Computed values

Q: What does DFT-PBEsol give for a (100)-cut slab of ZrNb₂C₂ (~10 Å thick, indexed on the ordered crystal's axes, outermost C replaced by Ge)?
A: The avg. NN distance rNN is 2.253 Å, the vertical height h between the lowest and highest atoms is 9.835 Å and the distance from a substituted site to the nearest host atom in the film is 2.634 Å.